First-principles data

MnPt2Al (space group No. 65) | PET-OMat-S (machine-learned potential) (remark: not the ground state) | bulk elastic modulus: 150 GPa
Co2BiCu2In (space group P3m1) | PET-OMat-S (machine-learned potential) | bulk elastic modulus: 80 GPa
Co2PdCu2 (space group No. 12) | EAM (force field) | bulk elastic modulus: 135 GPa
Ni2AuAgPb4 (space group No. 10) | PET-OMat-S (machine-learned potential) | bulk elastic modulus: 63 GPa
AlGaS2Se (space group No. 8) | DFT-PBEsol | bulk elastic modulus: 34 GPa
CoPtAgCu (space group No. 25), in the CoNiAgCu lattice | DFT-r2SCAN | bulk elastic modulus: 280 GPa
CoPd4In (space group No. 65), in the AuPd4In lattice | DFT-PBEsol | bulk elastic modulus: 124 GPa
TaIr (space group No. 62) | DFT-PBEsol | bulk elastic modulus: 264 GPa